unsupported 6-cation-layer ZrO<sub>2</sub> (001) slab cleaved from the tetragonal P42/nmc phase, planes indexed using lattice constants 3.6, 3.6, 5.2 Å, after adsorption of 1 H<sub>2</sub>O on each face of the 26 Å² cell by one-shot HSE06 on r²SCAN+rVV10 orbitals and geometries (remark: not checked against measurements) => bulk energy of the parent phase with respect to monoclinic P21/c bulk 96.6 meV per cation